{"compound": "Si(110) covered with hydrogen except at the reacting site", "system": "band of the bend of SiH bonded to three Si (8 modes per cell) at the reacting site after the step SiCl4(g) → SiCl3* + Cl* (at two bonded surface atoms (bare Si and bare Si)), 1.3 nm² surface cell", "method": "r2SCAN+rVV10", "remark": "not checked against measurements; the product may have lower forms", "IR intensity per cell from the dynamic dipole normal to the surface [km/mol]": 4.3}